Computed values

At the PBEsol level, a neutral Sb vacancy defect (VSb) in Au$_{3}$Sb$_{2}$ (space group No. 14) (30-atom cell) shows an average outward displacement of the defect's nearest neighbors of -0.703 Å and a maximum change in position of a host atom of 1.788 Å.
According to r2SCAN, a neutral Zn vacancy defect (VZn) in TiAuZn$_{2}$ (space group No. 225) (32-atom cell) has an average outward displacement of the defect's nearest neighbors of -0.155 Å and a maximum change in position of a host atom of 0.317 Å.
At the rVV10 level, a neutral Te vacancy in MnTe2 (space group Cmcm) (24-atom cell) shows an average outward displacement of the defect's nearest neighbors of 0.405 Å and a maximum change in position of a host atom of 1.522 Å.
According to r2SCAN, a neutral Mo vacancy defect (VMo) in Chevrel-phase YMo$_{6}$Se$_{8}$ (30-atom cell) has an average outward displacement of the defect's nearest neighbors of -0.035 Å and a maximum change in position of a host atom of 0.389 Å.
At the r2SCAN level, neutral antisite Sn on the Ag sublattice (SnAg) in MgAg$_{2}$Sn (space group No. 123) (32-atom cell) shows an average outward displacement of the defect's nearest neighbors of 0.075 Å and a maximum change in position of a host atom of 0.099 Å.
At the r2SCAN level, a neutral Ge-on-Sn antisite (site 5 of 6) in Sn3GeSi (space group Cm) (30-atom cell) shows an average outward displacement of the defect's nearest neighbors of -0.134 Å and a maximum change in position of a host atom of 0.157 Å.
According to r2SCAN, a neutral C vacancy defect (VC) (next to 1 Al, 3 Nb and 2 Ti) in TiAlNb$_{2}$C$_{4}$ (space group No. 2) (32-atom cell) has an average outward displacement of the defect's nearest neighbors of 0.116 Å and a maximum change in position of a host atom of 0.154 Å.
At the r2SCAN level, a neutral C vacancy (site 1 of 3) in HfTi3Mo4C8 (space group P2/m) (32-atom cell) shows an average outward displacement of the defect's nearest neighbors of 0.104 Å and a maximum change in position of a host atom of 0.150 Å.
At the r²SCAN+D3(BJ) level, a neutral Ga vacancy (site 1 of 5) in In3Ga5TeSe7 (space group P3m1) (48-atom cell) shows an average outward displacement of the defect's nearest neighbors of -0.045 Å and a maximum change in position of a host atom of 0.473 Å.
According to r2SCAN, the Va_Y[0] defect in RbLi2YCl6 (space group R-3) (simulation box of 40 atoms) has an average outward displacement of the defect's nearest neighbors of -0.199 Å and a maximum change in position of a host atom of 0.280 Å.
According to r2SCAN, a neutral Ir vacancy in CaFeIrP2 (space group I-4m2) (25-atom cell) has an average outward displacement of the defect's nearest neighbors of -0.241 Å and a maximum change in position of a host atom of 0.255 Å.
According to r2SCAN, neutral antisite Zr on the Ba sublattice (ZrBa) in Ba$_{2}$ZrTiO$_{6}$ (space group No. 225) (30-atom cell) has an average outward displacement of the defect's nearest neighbors of -0.127 Å and a maximum change in position of a host atom of 1.002 Å.
According to r2SCAN, a neutral Ir vacancy defect (VIr) in CaNb$_{2}$Ir$_{2}$ (space group No. 139) (25-atom cell) has an average outward displacement of the defect's nearest neighbors of -0.145 Å and a maximum change in position of a host atom of 0.166 Å.
According to r2SCAN, a neutral Mo vacancy defect (VMo) (site 3 of 3) in W$_{2}$Mo$_{3}$AlN$_{6}$ (space group No. 156) (48-atom cell) has an average outward displacement of the defect's nearest neighbors of 0.052 Å and a maximum change in position of a host atom of 0.166 Å.
At the r2SCAN level, a neutral Te vacancy defect (VTe) in K$_{2}$NaLiTe$_{2}$ (space group No. 115) (24-atom cell) shows an average outward displacement of the defect's nearest neighbors of -0.095 Å and a maximum change in position of a host atom of 0.415 Å.
According to r2SCAN, a neutral P vacancy defect (VP) (site 3 of 4) in In$_{8}$P$_{7}$As (space group No. 47) (32-atom cell) has an average outward displacement of the defect's nearest neighbors of 0.134 Å and a maximum change in position of a host atom of 0.217 Å.
According to PBEsol, neutral antisite Ba on the Zr sublattice (BaZr) in Ba$_{3}$ScZr$_{2}$O$_{9}$ (space group No. 164) (30-atom cell) has an average outward displacement of the defect's nearest neighbors of 0.297 Å and a maximum change in position of a host atom of 1.274 Å.
According to PBEsol, a neutral Sn vacancy (site 1 of 2) in AuSn2Sb (space group R3m) (28-atom cell) has an average outward displacement of the defect's nearest neighbors of -0.740 Å and a maximum change in position of a host atom of 1.125 Å.
According to r²SCAN+D3(BJ), a neutral Pt vacancy defect (VPt) in IrPt$_{2}$S$_{6}$ (space group No. 12) (27-atom cell) has an average outward displacement of the defect's nearest neighbors of -0.353 Å and a maximum change in position of a host atom of 2.046 Å.
According to r2SCAN, a neutral Ni-on-Pt antisite in Fe3PtNi4 (space group Pmmm) (32-atom cell) has an average outward displacement of the defect's nearest neighbors of -0.042 Å and a maximum change in position of a host atom of 0.069 Å.
At the r2SCAN level, neutral antisite Ta on the Si sublattice (TaSi) (next to 1 Nb, 5 Si, 1 Ta and 3 W) in TaNbWSi$_{6}$ (space group No. 42) (27-atom cell) shows an average outward displacement of the defect's nearest neighbors of 0.054 Å and a maximum change in position of a host atom of 0.128 Å.
According to r2SCAN, neutral antisite Bi on the Ta sublattice (BiTa) in BiTaO$_{4}$ (space group No. 30) (24-atom cell) has an average outward displacement of the defect's nearest neighbors of 0.136 Å and a maximum change in position of a host atom of 0.164 Å.
According to r2SCAN, a neutral O vacancy in Sc3ZrO (space group Pm-3m) (35-atom cell) has an average outward displacement of the defect's nearest neighbors of 0.171 Å and a maximum change in position of a host atom of 0.187 Å.
According to HSE06, a neutral Cd vacancy defect (VCd) (site 2 of 2) in Cd$_{4}$Sn$_{5}$GeO$_{16}$ (space group No. 2) (26-atom cell) has an average outward displacement of the defect's nearest neighbors of 0.117 Å and a maximum change in position of a host atom of 0.493 Å.
At the r2SCAN level, a neutral Cu vacancy (site 2 of 2) in PtCu6Zn (space group P4/mmm) (32-atom cell) shows an average outward displacement of the defect's nearest neighbors of -0.026 Å and a maximum change in position of a host atom of 0.049 Å.
According to r2SCAN, a neutral Al vacancy defect (VAl) in CrIrAl$_{2}$ (space group No. 225) (32-atom cell) has an average outward displacement of the defect's nearest neighbors of -0.039 Å and a maximum change in position of a host atom of 0.131 Å.
According to r2SCAN, a neutral Pd vacancy (site 4 of 4) in Ca2MnPd9 (space group P4/mmm) (24-atom cell) has an average outward displacement of the defect's nearest neighbors of -0.037 Å and a maximum change in position of a host atom of 0.192 Å.
At the r2SCAN level, neutral antisite Sn on the Zr sublattice (SnZr) in Zr$_{6}$AuSn (space group No. 200) (32-atom cell) shows an average outward displacement of the defect's nearest neighbors of 0.024 Å and a maximum change in position of a host atom of 0.099 Å.
According to r2SCAN, a neutral B vacancy defect (VB) in BaAlBO$_{3}$F$_{2}$ (space group No. 176) (48-atom cell) has an average outward displacement of the defect's nearest neighbors of 0.055 Å and a maximum change in position of a host atom of 0.214 Å.
According to r2SCAN, a neutral Pd vacancy defect (VPd) (site 3 of 5) in PtPd$_{12}$Sn$_{3}$ (space group No. 123) (32-atom cell) has an average outward displacement of the defect's nearest neighbors of -0.041 Å and a maximum change in position of a host atom of 0.070 Å.
According to r2SCAN, neutral antisite Mn on the Cr sublattice (MnCr) in Mn$_{2}$Cr$_{3}$AlSe$_{8}$ (space group No. 166) (28-atom cell) has an average outward displacement of the defect's nearest neighbors of 0.042 Å and a maximum change in position of a host atom of 0.069 Å.
At the r2SCAN level, a neutral Sr vacancy defect (VSr) (12-fold site) in Sr$_{3}$Pd$_{4}$Sb$_{4}$ (space group No. 71) (33-atom cell) shows an average outward displacement of the defect's nearest neighbors of -0.002 Å and a maximum change in position of a host atom of 0.048 Å.